Calculated properties

Nb3S4 (P63/m) by PBEsol -> D(E) averaged from about 0.4 eV below to about 0.4 eV above E_F 0.404 states/eV per atom
CsAuSe2S (C2/c), (001) facet, 10.6 Å thick by optB88-vdW (remark: doubtful: it includes the strain energy of another functional's geometry) -> surface energy γ 0.22 J/m²
Mg2SbAs3 (Cmc21) by HSE06 -> calculated energy gap 1.14 eV
Hf4Se7Te (P3m1), I_Se center (site 4 of 7), 1 in every 21 substituted by rev-vdW-DF2 -> substitutional energy 0.27 eV
β-As2Te3 (R-3m), sheet, 3 layers by HSE06+D3 -> E_vac − E_VBM 4.88 eV
Au3In4 (C2/m), neutral V_Au center (next to 1 Au and 7 In), 28-atom supercell by r2SCAN -> D(E) averaged from about 0.4 eV below to about 0.4 eV above E_F 0.385 states/eV per atom
A15 trichromium silicide, Hf_Cr center, 1 in every 24 substituted by HSE06 (remark: doubtful: it includes the strain energy of another functional's geometry) -> substitutional energy 0.36 eV
Ca3Pd2As4 (C2/m), neutral V_As center (next to 2 As and 1 Pd), 36-atom supercell by HSE06 -> D(E) averaged from about 0.4 eV below to about 0.4 eV above E_F 0.257 states/eV per atom